rMS-RPBEl predicts that a neutral Si vacancy (site 3 of 7) in Si13C [Imm2] (28-atom cell) (remark: doubtful: the moment doesn't fit the electron count, so bands are partly filled on this k-mesh) has a calculated E_gap (HOMO-LUMO) of 0.000 eV.